DFT results

Within HSE06 hybrid DFT, Hf on Al's site next to Mg on Al's site in θ-Al2O3 in C2/m (charge -1, spin 1/2, on the Al site with 6 O at a mean 1.93 Å and the Al site with 6 O at a mean 1.93 Å, about C1 symmetry, nucleus: Mg with 6 O at 1.97 to 2.19 Å, part of the defect, 3.15 Å from the atom with the most spin) (remark: the isotropic part lacks core polarization) is found to have a principal ²⁵Mg hyperfine value (smallest in size) of -0.07 MHz, a principal ²⁵Mg hyperfine value (middle in size) of 0.16 MHz and a principal ²⁵Mg hyperfine value (largest in size) of 0.17 MHz.